Mg-Y-Sc compound Mg₃YSc₃ (space group P6₃/m, hexagonal) by PET-OMAD-S (machine-learned potential) => B0 43 GPa
W2PtAl3 (space group R-3m) by GGA-PBEsol => B0 208 GPa
LuCuO₂ (lutetium copper oxide) (space group R3̄m, rhombohedral) by GGA-PBEsol => B0 135 GPa
SrCaIrPtSn4 (space group Amm2) by GGA-PBEsol => B0 72 GPa
Cs2NiH4 (space group I4/mmm) by MACE-MPA-0 (machine-learned potential) => B0 18 GPa
Zr₃NbC₂N₂ (space group R3̄m, rhombohedral) by MACE-MPA-0 (machine-learned potential) => B0 274 GPa
Mg4ZnSTe4 (space group P1) by SevenNet-l3i5 (machine-learned potential) => B0 36 GPa
V-Pd compound V₈Pd (space group I4/mmm, tetragonal) by PET-OMat-S (machine-learned potential) => B0 177 GPa
Fe-Co-Pd compound FeCoPd₂ (space group I4/mmm, tetragonal) by PET-OMat-S (machine-learned potential) => B0 149 GPa
Mn₃B₂ (manganese boride) (space group P4/mbm, tetragonal) by PET-OMat-S (machine-learned potential) => B0 227 GPa
Ba₂RhAgN (barium rhodium silver nitride) (space group P4/mmm, tetragonal) by HSE => B0 58 GPa
NaAg4Cl5 (space group I4/mmm) by GGA-PBEsol => B0 49 GPa
WReSe₄ (tungsten rhenium selenide) (space group Pmmn, orthorhombic) by rVV10 => B0 47 GPa
Fe-Co compound Fe₅Co₄ (space group I4/mmm, tetragonal) by MACE-MPA-0 (machine-learned potential) => B0 212 GPa
Mg-Co compound Mg₄Co (space group C2/c, monoclinic) by EAM (force field) (remark: doubtful: it relaxed to a cell whose proportions differ from the given one's by over 8%) => B0 44 GPa
Cu₅Sb (copper antimonide) (space group C2/m, monoclinic) by SevenNet-0 (machine-learned potential) => B0 124 GPa